Calculated properties

[r2SCAN] orthorhombic Ga2AlN3 (Imm2) (remark: signs depend on the cell's orientation): e15 component of the piezoelectric stress tensor = 0.40 C/m², e24 component of the piezoelectric stress tensor = -0.41 C/m², e31 component of the piezoelectric stress tensor = 0.43 C/m², e32 component of the piezoelectric stress tensor = -0.41 C/m², e33 component of the piezoelectric stress tensor = -0.01 C/m²
[r2SCAN] cubic HfAuIn (F-43m) (remark: signs depend on the cell's orientation): e14 component of the piezoelectric stress tensor = 0.21 C/m²
[r2SCAN] monoclinic Na4SnO3 (Cc) (remark: signs depend on the cell's orientation): e11 component of the piezoelectric stress tensor = -0.27 C/m², e12 component of the piezoelectric stress tensor = -0.02 C/m², e13 component of the piezoelectric stress tensor = -0.20 C/m², e15 component of the piezoelectric stress tensor = 0.16 C/m², e24 component of the piezoelectric stress tensor = 0.15 C/m², e26 component of the piezoelectric stress tensor = 0.03 C/m²
[r2SCAN] BaBPO5 (P3121) (remark: signs depend on the cell's orientation): e11 component of the piezoelectric stress tensor = 0.10 C/m², e14 component of the piezoelectric stress tensor = -0.16 C/m²
[r2SCAN] Al8SbAs7 (F-43m) (remark: signs depend on the cell's orientation): e14 component of the piezoelectric stress tensor = 0.09 C/m²
[r2SCAN] monoclinic GaAlS3 (Cc) (remark: signs depend on the cell's orientation): e31 component of the piezoelectric stress tensor = 0.09 C/m², e32 component of the piezoelectric stress tensor = 0.20 C/m², e33 component of the piezoelectric stress tensor = 0.05 C/m², e35 component of the piezoelectric stress tensor = 0.11 C/m²
[r2SCAN+rVV10 and r2SCAN] BaLa2S4 (I-42d) (remark: signs depend on the cell's orientation): e14 component of the piezoelectric stress tensor = -0.37 C/m², e36 component of the piezoelectric stress tensor = -0.26 C/m²
[r2SCAN+rVV10 and r2SCAN] monoclinic InSbSe (Cm) (remark: signs depend on the cell's orientation): e11 component of the piezoelectric stress tensor = -0.13 C/m², e12 component of the piezoelectric stress tensor = 0.05 C/m², e13 component of the piezoelectric stress tensor = 0.00 C/m², e15 component of the piezoelectric stress tensor = -0.27 C/m², e24 component of the piezoelectric stress tensor = -0.52 C/m², e26 component of the piezoelectric stress tensor = -0.14 C/m²
[r2SCAN+rVV10 and r2SCAN] triclinic SeS (P1) (remark: signs depend on the cell's orientation): e21 component of the piezoelectric stress tensor = -0.03 C/m², e22 component of the piezoelectric stress tensor = -0.14 C/m², e23 component of the piezoelectric stress tensor = -0.04 C/m², e24 component of the piezoelectric stress tensor = 0.02 C/m², e25 component of the piezoelectric stress tensor = 0.00 C/m², e26 component of the piezoelectric stress tensor = 0.24 C/m²
[r2SCAN] cubic Ge3As4 (P-43m) (remark: signs depend on the cell's orientation): e14 component of the piezoelectric stress tensor = 0.37 C/m²
[r2SCAN+rVV10 and r2SCAN] monoclinic LaGaSe2 (Cm) (remark: signs depend on the cell's orientation): e31 component of the piezoelectric stress tensor = -0.18 C/m², e32 component of the piezoelectric stress tensor = -0.16 C/m², e33 component of the piezoelectric stress tensor = 0.39 C/m², e35 component of the piezoelectric stress tensor = -0.01 C/m²
[r2SCAN+rVV10 and r2SCAN] wurtz-stannite AgCd2GaSe4 (remark: signs depend on the cell's orientation): e15 component of the piezoelectric stress tensor = 0.14 C/m², e24 component of the piezoelectric stress tensor = 0.14 C/m², e31 component of the piezoelectric stress tensor = 0.18 C/m², e32 component of the piezoelectric stress tensor = 0.21 C/m², e33 component of the piezoelectric stress tensor = -0.27 C/m²
[r2SCAN+rVV10 and r2SCAN] monoclinic Ag2HgGeSe2S2 (C2) (remark: signs depend on the cell's orientation): e14 component of the piezoelectric stress tensor = 0.18 C/m², e16 component of the piezoelectric stress tensor = -0.22 C/m², e21 component of the piezoelectric stress tensor = 0.00 C/m², e22 component of the piezoelectric stress tensor = 0.28 C/m², e23 component of the piezoelectric stress tensor = 0.56 C/m², e25 component of the piezoelectric stress tensor = 0.37 C/m²
[r2SCAN] FeSi4P4 (P1) (remark: signs depend on the cell's orientation): e11 component of the piezoelectric stress tensor = 0.25 C/m², e12 component of the piezoelectric stress tensor = 0.04 C/m², e13 component of the piezoelectric stress tensor = -0.07 C/m², e14 component of the piezoelectric stress tensor = 0.00 C/m², e15 component of the piezoelectric stress tensor = 0.03 C/m², e16 component of the piezoelectric stress tensor = -0.02 C/m²
[r2SCAN+rVV10 and r2SCAN] C12H16AgBF4N4O2 (P-4) (remark: signs depend on the cell's orientation): e14 component of the piezoelectric stress tensor = -0.04 C/m², e15 component of the piezoelectric stress tensor = 0.04 C/m², e31 component of the piezoelectric stress tensor = 0.05 C/m², e36 component of the piezoelectric stress tensor = 0.01 C/m²
[r2SCAN] rhombohedral Ag3SI (R3) (remark: signs depend on the cell's orientation): e11 component of the piezoelectric stress tensor = -0.14 C/m², e14 component of the piezoelectric stress tensor = 0.12 C/m², e15 component of the piezoelectric stress tensor = -0.14 C/m², e22 component of the piezoelectric stress tensor = 0.14 C/m², e31 component of the piezoelectric stress tensor = 0.09 C/m², e33 component of the piezoelectric stress tensor = 0.30 C/m²
[r2SCAN+U and HSE06] triclinic Nb4VO12 (P1) (remark: signs depend on the cell's orientation): e21 component of the piezoelectric stress tensor = -1.54 C/m², e22 component of the piezoelectric stress tensor = -2.63 C/m², e23 component of the piezoelectric stress tensor = 0.53 C/m², e24 component of the piezoelectric stress tensor = -0.05 C/m², e25 component of the piezoelectric stress tensor = 0.16 C/m², e26 component of the piezoelectric stress tensor = -0.04 C/m²
[r2SCAN+rVV10 and r2SCAN] Ba4O3 (P-43m) (remark: signs depend on the cell's orientation): e14 component of the piezoelectric stress tensor = -0.09 C/m²
[r2SCAN and HSE06] Cu2In2O5 (Pna21) (remark: signs depend on the cell's orientation): e15 component of the piezoelectric stress tensor = 0.00 C/m², e24 component of the piezoelectric stress tensor = 0.01 C/m², e31 component of the piezoelectric stress tensor = -0.11 C/m², e32 component of the piezoelectric stress tensor = -0.04 C/m², e33 component of the piezoelectric stress tensor = -0.04 C/m²
[r2SCAN] Mg4SiS6 (Cc) (remark: signs depend on the cell's orientation): e11 component of the piezoelectric stress tensor = -0.29 C/m², e12 component of the piezoelectric stress tensor = 0.13 C/m², e13 component of the piezoelectric stress tensor = -0.02 C/m², e15 component of the piezoelectric stress tensor = -0.17 C/m², e24 component of the piezoelectric stress tensor = -0.38 C/m², e26 component of the piezoelectric stress tensor = 0.23 C/m²
[r2SCAN] beta-GaN (remark: signs depend on the cell's orientation): e14 component of the piezoelectric stress tensor = 0.36 C/m²
[r2SCAN+rVV10 and r2SCAN] orthorhombic In2S3 (Cmc2_1) (remark: signs depend on the cell's orientation): e15 component of the piezoelectric stress tensor = -0.33 C/m², e24 component of the piezoelectric stress tensor = -0.08 C/m², e31 component of the piezoelectric stress tensor = -0.27 C/m², e32 component of the piezoelectric stress tensor = -0.09 C/m², e33 component of the piezoelectric stress tensor = 0.25 C/m²
[r2SCAN] orthorhombic CaAl4S7 (Pmn2_1) (remark: signs depend on the cell's orientation): e15 component of the piezoelectric stress tensor = 0.35 C/m², e24 component of the piezoelectric stress tensor = 0.12 C/m², e31 component of the piezoelectric stress tensor = 0.22 C/m², e32 component of the piezoelectric stress tensor = 0.20 C/m², e33 component of the piezoelectric stress tensor = 0.08 C/m²
[r2SCAN+rVV10 and r2SCAN] hexagonal Sr4OCl6 (P6_3mc) (remark: signs depend on the cell's orientation): e15 component of the piezoelectric stress tensor = 0.08 C/m², e31 component of the piezoelectric stress tensor = 0.07 C/m², e33 component of the piezoelectric stress tensor = -0.21 C/m²